First-principles data

* LiBaN (space group P42/mmc): PET-OMat-S (machine-learned potential) bulk modulus B 43 GPa
* LaThN2I (space group P21/m), external pressure of 2 GPa: r2SCANh calculated E_gap 3.01 eV
* Pb2MgSnTe4 (space group R3m), constrained to the Pb2CdSnTe4 lattice: DFT-HSE06 calculated E_gap 0.66 eV
* CdPb2S3 (space group Immm), (001) plane strained biaxially by -0.8%: SevenNet-l3i5 (machine-learned potential) atomic volume 24.7 Å^3/atom
* AuBrCl (space group P21/m): r2SCAN+D3(BJ) atomic volume 27.0 Å^3/atom
* CaSnSeO6 (space group P312): DFT-PBEsol (remark: doubtful: two programs disagree under PBEsol) extraordinary minus ordinary refractive index -0.201
* ordered Mg0.25Zn0.75ZrRh (space group I4mm), -1.6% [001] uniaxial strain: MS0 calculated E_gap 0.00 eV
* CaCuPtSi2 (space group I-4m2): DFT-r2SCAN (remark: without LO-TO splitting) highest phonon wavenumber at q = 0 (without LO–TO splitting) 401 cm^-1
* AgAl (space group P213): DFT-r2SCAN (remark: without LO-TO splitting) highest phonon wavenumber at q = 0 (without LO–TO splitting) 279 cm^-1
* ZrTaC (space group R3m), constrained to the TiTaC lattice: DFT-PBEsol basal-plane ρλ 10.52 10⁻¹⁶ Ω m², product of resistivity and electron mean free path along the c direction 8.259 10⁻¹⁶ Ω m²
* NbCoIrSi2 (space group I-4m2): HSE12 (remark: doubtful: the cells may be in different spin or electronic states, so their differences needn't come from the stated change; without LO-TO splitting) highest phonon wavenumber at q = 0 (without LO–TO splitting) 590 cm^-1
* Cu2Al (space group I4/mmm), constrained to the Au2Al lattice: DFT-HSE06 average DOS within approximately ±0.2 eV of the Fermi level 0.253 states/eV per atom, mean carrier speed at the Fermi energy 11.58 10⁵ m/s
* NbRu2Al (space group Fm-3m), +1.5% uniaxial strain along [111]: optB88-vdW (remark: without LO-TO splitting) highest phonon wavenumber at q = 0 (without LO–TO splitting) 289 cm^-1
* PtB (space group P-3m1): DFT-PBEsol average DOS within approximately ±0.2 eV of the Fermi level 0.087 states/eV per atom, direction-averaged Drude plasma frequency 3.176 eV, Drude plasma frequency for light polarized in the basal plane 3.608 eV, c-axis Drude plasma frequency 2.056 eV, ρ × λ (directional average) 35.03 10⁻¹⁶ Ω m², basal-plane ρλ 26.81 10⁻¹⁶ Ω m²
* FrOsF6 (space group R-3m), (10-10) plane strained biaxially by -2%: DFT-HSE06 (remark: without LO-TO splitting) highest phonon wavenumber at q = 0 (without LO–TO splitting) 693 cm^-1
* Rb2AcYTe2S2 (space group P2/m): DFT-r2SCAN relative permittivity εr (electronic contribution, averaged over directions) 4.769, n∞ (orientational average) 2.184
* CaMgLaWO6 (space group Cm): DFT-r2SCAN atomic volume 13.4 Å^3/atom
* Cd3Pb2STe4 (space group R3m): DFT-HSE06 calculated direct gap Eg,dir 1.166 eV, hole effective mass (harmonic mean over directions) 0.375 m_0
* Cd2Pb2ZnSe5 (space group R3m): DFT (LDA) atomic volume 29.6 Å^3/atom
* K2CdPbO4 (space group P2/m): DFT-HSE06 atomic volume 15.4 Å^3/atom
* NaLiSeO4 (space group I-4): DFT-PBEsol bulk modulus B 32 GPa
* ordered InAs0.25P0.75 (space group Pm-3m), +1% [110] uniaxial strain: LDA (VWN) average DOS within approximately ±0.2 eV of the Fermi level 0.589 states/eV per atom
* Ba2ZrPbO6 (space group I4/m): DFT-PBEsol heat of formation -2.63 eV atom⁻¹
* ordered Zr0.5Ti0.5As (space group R-3m): OFR2 average DOS within approximately ±0.2 eV of the Fermi level 0.638 states/eV per atom, mean carrier speed at the Fermi energy 4.257 10⁵ m/s
* BaMgGa3 (space group F222): optB88-vdW average DOS within approximately ±0.4 eV of the Fermi level 0.372 states/eV per atom
* BaCaAs2 (space group P-6m2): optB88-vdW atomic volume 32.1 Å^3/atom
* YScZn6 (space group P4/mmm): MACE-MPA-0 (machine-learned potential) (remark: without LO-TO splitting) highest phonon wavenumber at q = 0 (without LO–TO splitting) 222 cm^-1
* CsCl-type CoSi: DFT (LDA) total magnetic moment per atom 0.09 Bohr magnetons per atom
* RuNi3Si8 (space group Pm-3m), (001) plane strained biaxially by +1.6%: DFT-r2SCAN atomic volume 13.6 Å^3/atom
* W6GeSi2 (space group P-62m): PET-OMat-S (machine-learned potential) elastic constant C44 97.08 GPa, Poisson's ratio (Hill) 0.393, longitudinal wave velocity of the polycrystalline aggregate 4.636 km/s, polycrystalline transverse sound velocity 1.947 km/s, Debye temperature from elastic wave velocities 265.0 K
* NbPdGe (space group I4/mmm): DFT-HSE06 calculated E_gap 0.00 eV
* InAl4BAs6 (space group P3m1): HSEsol+SOC (remark: doubtful: so small a gap may close between the k-points) calculated E_gap 0.06 eV